DFT results

Crystal, Case, Theory, Remark, "log10 permeability in mol/(m s Pa) at 25 °C (dilute-gas limit, median of 5 cells)", "log10 permeability in mol/(m s Pa) at 200 °C (dilute-gas limit, median of 5 cells)", "log10 permeability in mol/(m s Pa) at 400 °C (dilute-gas limit, median of 5 cells)"
GeO2 in non-crystalline form, one H2 molecule, transition-state theory on r2SCAN+rVV10, "not checked against measurements; a learned potential made the glass; uncertain by an order of magnitude or more; a real film may be far more permeable; in some cells one of the path's saddles is unconfirmed, so the barrier may be too low, or the top is approximate, as no saddle converged", -18.2, -16.4, -15.4